amorphous In-Ga-Zn oxide (In:Ga:Zn = 1:1:2), Zn atom (bonded to 4 O at 1.92 to 2.01 Å), defect-free, quenched sample 5 / r2SCAN with semicore states (remark: such values missed their lab check; a learned potential made the glass) / ⁶⁷Zn quadrupolar coupling constant C_Q 21.7 MHz
bare monoclinic HfO2(001), ordered monolayer of the alcohol C8H18O (R-OH → RO* + H*, R = octyl, H* on a surface anion), 2.53 molecules per nm², 2 per cell / r2SCAN+rVV10 on rev-vdW-DF2 geometries (remark: not checked against measurements) / reaction energy per molecule relative to the uncoated surface and gas-phase molecules (negative = favorable) -3.04 eV
a 2-atom Ir cluster on α-cristobalite SiO2(101) with 4.9 Si-CH3 per nm², lowest form found, unreacted with the surface / DFT-PBEsol (remark: the same calculation in r2SCAN+rVV10 missed its lab check; rests on an intact structure that is metastable against reacting with the surface) / energy released per atom when isolated adatoms aggregate into the cluster (positive if exothermic) 2.62 eV / E_detach (one atom to an isolated adatom) 5.23 eV / E_f/atom, referenced to the bulk metal 5.22 eV / mean adsorption energy per atom relative to free atoms (positive = exothermic) 3.16 eV
the gas-phase dissociation IrO(OH)⁻ → IrO + OH⁻ / ωB97M-V//ωB97X-D3(BJ) (remark: not checked against measurements; a ground state's spin is unsure) / energy of dissociation at 0 K 4.63 eV
5-layer stack of MoS2 in AbA BcB CbC AcA CaC stacking, atomic planes listed from the bottom, A/B/C for anions and a/b/c for cations / optB86b-vdW (remark: not checked against measurements) / vacuum-aligned VBM (upper-side vacuum) -5.470 eV / CBM vs. vacuum (top surface) -4.501 eV
hexagonal gallium(III) nitride in #186, wurtzite, uniaxial compression along [101̄0], all other stress components relaxed / DFT-r2SCAN / true compressive stress at 12% compression 32.6 GPa / true compressive stress at 14% compression 35.9 GPa / true compressive stress at 16% compression 37.5 GPa / true compressive stress at 17% compression 37.4 GPa
4H-SiC in P63mc, C on Si's site next to a vacancy of Si, 4H polytype, charge -2, spin 1, on the hexagonal site of Si and the quasi-cubic site of Si, about C1 symmetry, nucleus: C with 4 Si at 1.87 to 1.90 Å, 2.92 Å from the atom with the most spin, mean of 2 alike / r2SCAN on HSE06 geometries / Voronoi spin population of the atom 0.033 electrons
cubic iridium in #225, isolated [111] wire in vacuum, 0.57 nm in diameter,, 12 atoms per period / DFT-r2SCAN (remark: magnetic here, unlike the bulk, perhaps spuriously; functionals differ widely on its moments) / maximum magnetic moment per atomic site 0.53 μ_B / minimum local magnetic moment (negative if antiparallel to the largest) -0.53 μ_B / signed sum of atomic magnetic moments in the 12-atom cell 1.00 μ_B
diffusion of the N vacancy along the (10-13) twin boundary in WC-type TaN / DFT-r2SCAN (remark: not checked against measurements) / activation energy for migration along [12̄10] 2.07 eV / activation energy for migration along [303̄2̄] 4.51 eV / minimum migration barrier over directions, relative to the bulk value -2.24 eV / migration barrier in the easiest direction minus the bulk's, plus the segregation energy -4.87 eV
free pair of neutral helium and tantalum atoms, spin-polarized (unrestricted), lowest state found / scalar-relativistic r2SCAN / net number of unpaired spins at a separation of 0.8 Å 3 / net number of unpaired spins at a separation of 0.9 Å 3 / net number of unpaired spins at a separation of 1 Å 3 / net number of unpaired spins at a separation of 1.1 Å 3 / net number of unpaired spins at a separation of 1.2 Å 3 / net number of unpaired spins at a separation of 1.3 Å 3
regular In–O bond near the interface between amorphous In₃GaZn₂O₈ and amorphous Al₂O₃ on top of it, 3.3 Å into the amorphous In3GaZn2O8 from interface 2, total charge 0, reaction: among the atoms of In-O + HF, a step that breaks Zn-O and O-H and forms Zn-O, Zn-O and O-H / DFT-r2SCAN (remark: one path at one site in one model; a more direct path may be much lower; not checked against measurements) / Ea (forward) 1.08 eV / Ea,rev 1.42 eV
hydroxylated monoclinic ZrO2(-111), with 4.5 bridging OH per nm², surface O atom (bonded to 3 Zr; 1.8 Å below the surface's top heavy atom; one of 3 alike) / PBEsol ΔSCF on r2SCAN+rVV10 geometries (remark: its lab check passed, but had no case like this) / O 1s photoelectron peak position on a vacuum-referenced binding-energy scale calibrated with one experimental line 534.52 eV / O 1s CLS relative to the substrate component -0.31 eV